Compound & Symmetry & System & Method & Remark & ΔE$_{sub}$ [eV] \\
\hline
orthorhombic MgAlB$_{4}$ & Immm, no. 71 & substitutional Cd on the Al site (CdAl), 1 of 4 replaced & LAK & doubtful: it includes the strain energy of another functional's geometry & 2.40 \\
RbSn2AsBr2 & P-6m2 & Se substituting for Br, 1 in 8 & PBEsol & doubtful & 1.01 \\